DFT results

r²SCAN+rVV10 gives C14H15ClN4O (P-1) an avg. Bader vol. (C) of 9.3 Å³, an avg. Bader vol. (H) of 6.0 Å³, an avg. Bader vol. (O) of 17.5 Å³, an avg. Bader vol. (N) of 14.0 Å³ and an avg. Bader vol. (Cl) of 30.1 Å³.

r2SCAN predicts that In4Ba5 (C2/m) has a 5d-projected local density of states at the Fermi level per eV per barium atom of 0.69, a 5s-projected local density of states at the Fermi level per eV per indium atom of 0.026 and a 5p-projected local density of states at the Fermi level per eV per indium atom of 0.66.

r2SCAN predicts that ReZnSr2O6 (P21/c) has a mass density of 6.99 g cm⁻³.

r2SCAN gives SrIrGa2 (Pmmn) a DOS at the Fermi level of 0.48 per eV per atom.

r²SCAN+rVV10 predicts that Na4Ge2Se5 (P-1) has an avg. Bader vol. (Na) of 9.8 Å³, an avg. Bader vol. (Ge) of 16.8 Å³ and an avg. Bader vol. (Se) of 39.5 Å³.

r2SCAN predicts that Ni4SrSi6 (I-42m) has a CIE 1976 lightness of 78, an a* value of -4, a CIELAB b* (+ yellow, − blue) of -3 and a chroma C* of 5.

r2SCAN gives NdFeGe2 (P-1) a bare plasma frequency ωpl of 2.06 eV, a Fermi velocity vF (rms) of 2.75 ×10⁵ m/s, a product of resistivity and mean free path of 35.3 ×10⁻¹⁶ Ω m², a smallest principal plasma frequency of 1.69 eV, a maximum plasma frequency of 2.37 eV and a product of bulk resistivity and mean free path (ρ0λ) along the optimal axis of 27.9 ×10⁻¹⁶ Ω m².

r2SCAN predicts that BaAuZn2 (R3m) has an unscreened Drude plasma frequency ħω_p of 5.03 eV, a minimum unscreened plasma energy over polarizations of 2.80 eV, a lowest plasmon frequency of 7.57 eV, a −ε′/ε″ (633 nm) of 0.96, a solar absorptance at zero transmittance of 37 % and a fraction of daylight transmitted by a 10-nm-thick film of 48 %.

r²SCAN+rVV10 predicts that CaSrS2 (P4/nmm) has an avg. Bader vol. (Sr) of 18.1 Å³, an avg. Bader vol. (Ca) of 13.8 Å³ and an avg. Bader vol. (S) of 34.3 Å³.

r2SCAN predicts that Ru3Sc3Ge2Si (P-62m) has an Im ε_inter at ħω = 0.5 eV of 2.6, an Im ε_inter at ħω = 0.75 eV of 5.7, an Im ε_inter at ħω = 1 eV of 28, an Im ε_inter at ħω = 1.25 eV of 21, an Im ε_inter at ħω = 1.5 eV of 22 and an Im ε_inter at ħω = 2 eV of 22.

r²SCAN+U predicts that Ni4CaCs5F15 (P63/mmc) has a Curie-Weiss temperature θCW of 16 K.

r²SCAN+rVV10 shifted to the HSE06 gap predicts that Np3TlRb3S8 (R-3m) has a calculated excess of the optical onset over the energy gap of 0.07 eV, an optical absorption edge at 10 μm⁻¹ (direct transitions only) of 1.42 eV, a 589 nm absorption coefficient due to k-conserving transitions of 19 per μm and a maximum theoretical PV efficiency for a 0.5-micrometer-thick absorber (direct absorption only) of 25.1 %.